First-principles data

* Sc3MoN5 [P2/m]: r2SCAN meta-GGA formation energy -1.5 eV atom⁻¹
* In2MoO6 [C2/c]: r²SCAN+rVV10 formation energy -2.0 eV atom⁻¹